DFT results

crystal  case  method  remark  energy barrier from the initial state to the transition state [eV]  reaction energy (negative = exothermic) [eV]
silicon dangling bond backed by two Si and one Ge near the interface of HfO₂/SiO₂ on Si₀.₇₅Ge₀.₂₅(001) biaxially strained to Si  0.4 Å into the Si0.75Ge0.25 from interface 1, the upper (001) face of Si0.75Ge0.25 against SiO2, total charge +1, reaction: Si-H + H in a bond of the channel → bare Si + H2  DFT-HSE06  one path at one site in one model; the reactants have a lower arrangement; this method missed its lab check  0.83  0.26